- O-deficient site (V_O) with added H close to the a-ZrO2/a-Al2O3 interface, 5.4 Å into the amorphous ZrO2 from interface 1: r²SCAN (remark: one site in one model; includes a wider rearrangement of the stack; its depth differs with its charge; not checked against measurements) H binding energy relative to interstitial H 5.8 Å into a-ZrO2, positive if bound, E_F at the CBM of a-ZrO2 0.82 eV